First-principles data

With DFT (r2SCAN), we obtain for CsCuHfTe₃ (Cmcm, no. 63) an average volume per atom of 32.6 A^3/atom.

With our DFT code (PBEsol), we obtain for HfO2: monoclinic HfO2 with 2 Al added, and 2 Hf and 1 O removed, structure f18804 a ΔE vs. initial structure of -0.66 eV.

With DFT (r2SCAN), we obtain for Ba₂PtAg (P2₁/m, no. 11) an E_f of -0.58 eV per atom.

Calculations on Ge-doped GaPO₄ (ATO framework) with a charge-compensating proton with r2SCAN-D4 yield a NH₃ binding strength of 123 kJ/mol, a H₂O binding strength of 83.4 kJ/mol and a PH₃ binding strength of 48.0 kJ/mol.

With hybrid DFT (HSE06), we obtain for IrSbTe (P2₁3, no. 198) a calculated band gap of 1.23 eV.

Calculations on GaAs containing 10^18.5 Be atoms/cm³, grown at 900 °C and anion richness 0.5 (0 = anion-poor, 1 = anion-rich) with VASP (PBEsol with hybrid band edges) (remark: in holes, at the solubility limit) yield a base-10 logarithm of the doping limit per cm³ of 20.10.

With hybrid DFT (HSE06), we obtain for K2CuSb (Cmcm) a calculated minimum vertical gap between the valence and conduction bands of 1.98 eV.

Calculations on C–Si in Al24Ga12N36 with HSE06 momentum matrix elements and transition energies yield an electron capture coefficient (radiative) of 4.78 10⁻¹³ cm³/s.